Computed values

Within DFT (r2SCAN), CuAg3 (space group Pm-3m) is found to have a mass density of 10.12 g/cm^3, a mean distance to the closest neighbouring atom of 2.821 Å, a cell length a of 3.990 Å and an average Cu-site bond length (12 nearest neighbors) of 2.821 Å.
the K-Ba-Bi compound KBaBi (space group F-43m, #216) was studied in DFT (r2SCAN), where its mass density equals 4.361 g/cm^3, its mean distance to the closest neighbouring atom equals 3.626 Å, its cell length a equals 8.373 Å and its average distance between Bi and its 8 nearest neighbours equals 3.626 Å.
Within DFT (r2SCAN), Ag2CdSnSe2S2 (space group Pm, #6) is found to have a mass density of 5.262 g/cm^3, a mean distance to the closest neighbouring atom of 2.497 Å, a cell length a of 6.988 Å, a b lattice parameter of 4.077 Å, a unit-cell parameter c of 7.409 Å and a β angle of the conventional unit cell of 90.53 °.
Cr2Ge2STe3 (space group R3m, #160) was studied in DFT (r2SCAN), where its mass density equals 5.958 g/cm^3, its mean distance to the closest neighbouring atom equals 2.805 Å, its cell length a equals 4.033 Å, its unit-cell parameter c equals 39.42 Å and its average distance from the Cr site to the atoms in its nearest-neighbour shell equals 2.771 Å.
ordered Mg0.875Cd0.125O (space group Pmmm, #47) was studied in DFT (r2SCAN), where its mass density equals 4.340 g/cm^3, its mean distance to the closest neighbouring atom equals 2.081 Å, its cell length a equals 3.019 Å, its b lattice parameter equals 6.072 Å, its unit-cell parameter c equals 8.570 Å and its average Cd-site bond length (6 nearest neighbors) equals 2.257 Å.
Within DFT (r2SCAN), ZrRhSi (space group Pnma) is found to have a mass density of 7.684 g/cm^3, a mean distance to the closest neighbouring atom of 2.559 Å, a cell length a of 6.575 Å, a b lattice parameter of 3.930 Å, a unit-cell parameter c of 7.433 Å and an average Rh-site bond length (4 nearest neighbors) of 2.463 Å.
Pd2Cl3F5 (space group Cm, #8) was studied in DFT (r2SCAN), where its mass density equals 4.263 g/cm^3, its mean distance to the closest neighbouring atom equals 2.024 Å, its cell length a equals 9.479 Å, its b lattice parameter equals 6.788 Å, its unit-cell parameter c equals 6.800 Å and its β angle of the conventional unit cell equals 132.5 °.
hafnium zirconium titanium nitride (HfZrTiN2) (space group R3m, #160) was studied in DFT (r2SCAN), where its mass density equals 8.684 g/cm^3, its mean distance to the closest neighbouring atom equals 2.211 Å, its cell length a equals 3.171 Å, its unit-cell parameter c equals 22.77 Å and its average Ti-site bond length (3 nearest neighbors) equals 2.148 Å.
Within DFT (PBEsol), the Au-Mn compound Au3Mn2 (space group I4/mmm, #139) (remark: not the ground state) is found to have a mass density of 14.62 g/cm^3, a mean distance to the closest neighbouring atom of 2.715 Å, a cell length a of 3.313 Å, a unit-cell parameter c of 14.50 Å and an average Mn-site bond length (14 nearest neighbors) of 2.933 Å.
titanium molybdenum niobium carbide (Ti2MoNbC4) (space group P4mm, #99) was studied in DFT (r2SCAN), where its mass density equals 6.592 g/cm^3, its mean distance to the closest neighbouring atom equals 2.140 Å, its cell length a equals 3.098 Å, its unit-cell parameter c equals 8.732 Å and its average Mo-site bond length (6 nearest neighbors) equals 2.195 Å.
HfSiC2 (space group Pmn21, #31) was studied in DFT (r2SCAN), where its mass density equals 8.351 g/cm^3, its mean distance to the closest neighbouring atom equals 1.949 Å, its cell length a equals 3.294 Å, its b lattice parameter equals 7.960 Å, its unit-cell parameter c equals 3.497 Å and its average Hf-site bond length (4 nearest neighbors) equals 2.297 Å.
Within DFT (r2SCAN), strontium cobalt oxide (Sr3Co2O6) (space group I4/mmm, #139) is found to have a mass density of 5.453 g/cm^3, a mean distance to the closest neighbouring atom of 2.083 Å, a cell length a of 3.788 Å, a unit-cell parameter c of 20.23 Å and an average Co-site bond length (5 nearest neighbors) of 1.926 Å.
Within hybrid DFT (HSE06), Bi2Sb4O8Te (space group P-1, #2) is found to have a mass density of 5.596 g/cm^3, a mean distance to the closest neighbouring atom of 2.061 Å, a cell length a of 6.762 Å, a b lattice parameter of 7.279 Å, a unit-cell parameter c of 8.495 Å and an average Te-site bond length (12 nearest neighbors) of 3.636 Å.
Within DFT (r2SCAN), nickel tungsten oxide (NiWO4) (space group P-1, #2) (remark: not the ground state) is found to have a mass density of 8.004 g/cm^3, a mean distance to the closest neighbouring atom of 1.874 Å, a b lattice parameter of 4.902 Å, a unit-cell parameter c of 5.661 Å and an average Ni-site bond length (4 nearest neighbors) of 2.039 Å.
MgCd5Se4Te2 (space group P31m, #157) was studied in DFT (r2SCAN), where its mass density equals 5.262 g/cm^3, its mean distance to the closest neighbouring atom equals 2.662 Å, its cell length a equals 7.648 Å, its unit-cell parameter c equals 7.211 Å and its average Cd-site bond length (4 nearest neighbors) equals 2.727 Å.
the Rh-Al compound RhAl3 (space group Cmcm, #63) was studied in DFT (r2SCAN), where its mass density equals 5.296 g/cm^3, its mean distance to the closest neighbouring atom equals 2.610 Å, its cell length a equals 7.580 Å, its b lattice parameter equals 8.020 Å, its unit-cell parameter c equals 3.793 Å and its average Rh-site bond length (12 nearest neighbors) equals 2.733 Å.
Within DFT (r2SCAN), the Hf-Cu-Zn compound HfCuZn4 (space group P6/mmm, #191) is found to have a mass density of 9.405 g/cm^3, a mean distance to the closest neighbouring atom of 2.566 Å, a cell length a of 4.215 Å, a unit-cell parameter c of 5.779 Å and an average Cu-site bond length (14 nearest neighbors) of 2.796 Å.
AlB3As4 (space group R3m, #160) was studied in DFT (r2SCAN), where its mass density equals 4.706 g/cm^3, its mean distance to the closest neighbouring atom equals 2.111 Å, its cell length a equals 3.525 Å, its unit-cell parameter c equals 35.32 Å and its average distance from the As site to the atoms in its nearest-neighbour shell equals 2.125 Å.
fluorite ZrO2 was studied in DFT (r2SCAN), where its mass density equals 6.209 g/cm^3, its mean distance to the closest neighbouring atom equals 2.204 Å, its cell length a equals 5.089 Å and its shortest Zr–X distance (X any atom) equals 2.204 Å. As measured, it has a density of 5.9 g/cm³ (cubic, stabilised with CaO) and a = 5.07 Å (fluorite).
Within DFT (r2SCAN), GeSi5C6 (space group C222) is found to have a mass density of 3.730 g/cm^3, a mean distance to the closest neighbouring atom of 1.893 Å, a cell length a of 4.391 Å, a b lattice parameter of 13.17 Å, a unit-cell parameter c of 4.391 Å and an average Ge-site bond length (4 nearest neighbors) of 1.964 Å.
barium platinum silicide (BaPt3Si2) (space group P6/mmm, #191) was studied in DFT (r2SCAN), where its mass density equals 11.59 g/cm^3, its mean distance to the closest neighbouring atom equals 2.658 Å, its cell length a equals 5.950 Å, its unit-cell parameter c equals 3.641 Å and its average Si-site bond length (6 nearest neighbors) equals 2.503 Å.
KHIBr (space group P63mc, #186) was studied in DFT (r2SCAN), where its mass density equals 2.488 g/cm^3, its mean distance to the closest neighbouring atom equals 2.155 Å, its cell length a equals 5.299 Å, its unit-cell parameter c equals 13.55 Å, its mean nearest-neighbour (NN) separation for bromine equals 1.631 Å and its mean nearest-neighbour (NN) separation for iodine equals 1.986 Å.
Li2Ga2SeTe3 (space group C2, #5) was studied in DFT (PBEsol), where its mass density equals 4.626 g/cm^3, its mean distance to the closest neighbouring atom equals 2.524 Å, its cell length a equals 12.91 Å, its b lattice parameter equals 6.261 Å, its unit-cell parameter c equals 6.132 Å and its β angle of the conventional unit cell equals 117.0 °.
ordered In0.5Al0.5Ag3 (space group P-6m2, #187) was studied in DFT (r2SCAN), where its mass density equals 9.350 g/cm^3, its mean distance to the closest neighbouring atom equals 2.888 Å, its cell length a equals 5.850 Å, its unit-cell parameter c equals 4.728 Å and its average In-site bond length (12 nearest neighbors) equals 2.921 Å.
the Ba-Pt-Zn-Cd compound Ba4Pt4ZnCd3 (space group Imm2, #44) was studied in DFT (r2SCAN), where its mass density equals 8.524 g/cm^3, its mean distance to the closest neighbouring atom equals 2.913 Å, its cell length a equals 4.610 Å, its b lattice parameter equals 17.88 Å, its unit-cell parameter c equals 8.189 Å and its average distance between Zn and its 3 nearest neighbours equals 2.595 Å.
PbLaZnNbO6 (space group R3, #146) was studied in DFT (PBEsol), where its mass density equals 7.733 g/cm^3, its mean distance to the closest neighbouring atom equals 2.083 Å, its cell length a equals 5.685 Å, its unit-cell parameter c equals 13.82 Å and its average Pb-site bond length (12 nearest neighbors) equals 2.869 Å.
manganese sulfide (MnS) (space group I-4m2, #119) was studied in hybrid DFT (HSE06), where its mass density equals 3.258 g/cm^3, its mean distance to the closest neighbouring atom equals 2.433 Å, its cell length a equals 3.997 Å, its unit-cell parameter c equals 5.550 Å and its average S-site bond length (4 nearest neighbors) equals 2.433 Å. When MnS (Fm-3m) is measured, the density is 4.05 g/cm³ (298 K).
the Ti-Sn compound TiSn2 (space group I4/mcm, #140) was studied in DFT (r2SCAN), where its mass density equals 6.872 g/cm^3, its mean distance to the closest neighbouring atom equals 2.889 Å, its cell length a equals 6.913 Å, its unit-cell parameter c equals 5.769 Å and its average Ti-site bond length (10 nearest neighbors) equals 2.890 Å.
Within DFT (r2SCAN), Hg3ZnSe3Te (space group R3m, #160) is found to have a mass density of 7.354 g/cm^3, a mean distance to the closest neighbouring atom of 2.565 Å, a cell length a of 8.669 Å, a unit-cell parameter c of 10.74 Å and an average distance between Se and its 4 nearest neighbours of 2.641 Å.
ordered In0.2Al0.8P (space group R3m, #160) was studied in DFT (r2SCAN), where its mass density equals 2.913 g/cm^3, its mean distance to the closest neighbouring atom equals 2.382 Å, its cell length a equals 3.931 Å and its average Al-site bond length (4 nearest neighbors) equals 2.388 Å.
the Zr-Au-Cd compound ZrAuCd4 (space group P6/mmm, #191) was studied in DFT (r2SCAN), where its mass density equals 10.03 g/cm^3, its mean distance to the closest neighbouring atom equals 2.868 Å, its cell length a equals 4.783 Å, its unit-cell parameter c equals 6.165 Å and its average Cd-site bond length (3 nearest neighbors) equals 2.761 Å.
LuAlO3 (space group Imma) was studied in DFT (r2SCAN), where its mass density equals 8.368 g/cm^3, its mean distance to the closest neighbouring atom equals 1.945 Å, its cell length a equals 5.167 Å, its b lattice parameter equals 7.413 Å, its unit-cell parameter c equals 5.179 Å and its average Lu-site bond length (5 nearest neighbors) equals 2.252 Å. In the lab, LuAlO3 (Pnma) shows a density of 8.4 g/cm³ (298 K, Ce-activated).